DFT results

## sapphire (Al2O3), F_i center, direction-averaged, q = +1, n_def = 1e20 cm⁻³, carrier-phonon scattering not included
HSE06 (partly with r2SCAN force constants) + T-matrix and Boltzmann transport results
remark: the same calculation in r2SCAN missed its lab check on dopants that give free carriers; the defect's scattering is probably a little low; may not be converged in the phonon mesh
lattice thermal conductivity at 200 K: 45.2 W/(m K)
lattice thermal conductivity at 400 K: 21.0 W/(m K)
lattice thermal conductivity at 600 K: 14.4 W/(m K)

## c-BN, Cr_i center, neutral defects at 1e20 cm⁻³
r2SCAN + T-matrix and Boltzmann transport results
remark: this method missed its lab check; may not be converged in the phonon mesh; rough, as an atom is too loosely held to be harmonic
lattice thermal conductivity at 200 K: 144 W/(m K)
lattice thermal conductivity at 400 K: 165 W/(m K)
lattice thermal conductivity at 600 K: 163 W/(m K)

## bixbyite In2O3 in Ia-3, Mo on In's site, C2-symmetric In site, charge +2, 1 unpaired electron, no free-carrier scattering, 1e20 defects/cm³
r2SCAN + T-matrix and Boltzmann transport results
remark: this method missed its lab check on dopants that give free carriers; the defect's scattering is probably a little low; leaves out scattering by the defect's spin or reorientation
lattice thermal conductivity at 200 K: 19.7 W/(m K)
lattice thermal conductivity at 400 K: 8.95 W/(m K)
lattice thermal conductivity at 600 K: 6.05 W/(m K)

## cubic BAs in F-43m, Y on B's site, charge +2, Y relaxed off the site, no free-carrier scattering, 1e20 defects/cm³
HSE06 (partly with r2SCAN force constants) + T-matrix and Boltzmann transport results
remark: the same calculation in r2SCAN missed its lab check on dopants that give free carriers; rough, as its electronic state depends on the k-points; the force constants are rough
lattice thermal conductivity at 200 K: 104 W/(m K)
lattice thermal conductivity at 400 K: 72.4 W/(m K)
lattice thermal conductivity at 600 K: 60.8 W/(m K)

## cubic diamond (C), Te_C center, charge state +1, 1 unpaired electron, free-carrier scattering neglected, defect concentration 1 × 10²⁰ cm⁻³
r2SCAN + T-matrix and Boltzmann transport results
remark: this method missed its lab check on dopants that give free carriers; leaves out scattering by the defect's spin or reorientation
lattice thermal conductivity at 200 K: 474 W/(m K)
lattice thermal conductivity at 400 K: 342 W/(m K)
lattice thermal conductivity at 600 K: 327 W/(m K)

## wurtzite GaN in P63mc, Pt_Ga center, q = -1, S = 2/2, n_def = 1×10²⁰ cm⁻³, without phonon–carrier scattering, orientational average
PBEsol (partly with r2SCAN force constants) + T-matrix and Boltzmann transport results
remark: the same calculation in r2SCAN missed its lab check on dopants that give free carriers; the defect's scattering is probably a little low; leaves out scattering by the defect's spin or reorientation
lattice thermal conductivity at 200 K: 72.6 W/(m K)
lattice thermal conductivity at 400 K: 51.5 W/(m K)
lattice thermal conductivity at 600 K: 40.8 W/(m K)

## zinc-blende GeSi in F-43m, Sr_Si center, host modeled as ordered, neutral charge state, relaxed off-site geometry similar to Sr_i + neighboring vacancy, 1E20 defects/cc
HSE06 (partly with r2SCAN force constants) + T-matrix and Boltzmann transport results
remark: the same calculation in r2SCAN missed its lab check; rough, as its electronic state depends on the k-points; the real, disordered material conducts heat much less well; rough, as an atom is too loosely held to be harmonic
lattice thermal conductivity at 200 K: 35.3 W/(m K)
lattice thermal conductivity at 400 K: 23.1 W/(m K)
lattice thermal conductivity at 600 K: 18.6 W/(m K)

## ZnInGaO4 in R3m, Ce_In center, orientationally averaged, ordered configuration, 1×10²⁰ cm⁻³ defects in the +1 charge state, without scattering by free carriers
HSE06 (partly with r2SCAN force constants) + T-matrix and Boltzmann transport results
remark: the same calculation in r2SCAN missed its lab check on dopants that give free carriers; the defect's scattering is probably a little low; the real, disordered material conducts heat much less well
lattice thermal conductivity at 200 K: 37.9 W/(m K)
lattice thermal conductivity at 400 K: 16.1 W/(m K)
lattice thermal conductivity at 600 K: 10.2 W/(m K)

## cubic GaSb, gallium vacancies, defect charge -3, concentration 1e20 cm⁻³, carrier-phonon scattering not included
r2SCAN + T-matrix and Boltzmann transport results
remark: this method missed its lab check on dopants that give free carriers; the defect's scattering is probably a little low; a lower structure may have been missed; this charge state may not be the stable one
lattice thermal conductivity at 200 K: 16.1 W/(m K)
lattice thermal conductivity at 400 K: 10.4 W/(m K)
lattice thermal conductivity at 600 K: 7.81 W/(m K)

## zinc-blende GaAs in F-43m, Ta_Ga center, charge state +1, 1 unpaired electron, free-carrier scattering neglected, defect concentration 1 × 10²⁰ cm⁻³
r2SCAN + T-matrix and Boltzmann transport results
remark: this method missed its lab check on dopants that give free carriers; the defect's scattering is probably a little low; leaves out scattering by the defect's spin or reorientation; the force constants are rough; sensitive to a small gap between the defect's levels
lattice thermal conductivity at 200 K: 26.1 W/(m K)
lattice thermal conductivity at 400 K: 15.8 W/(m K)
lattice thermal conductivity at 600 K: 11.5 W/(m K)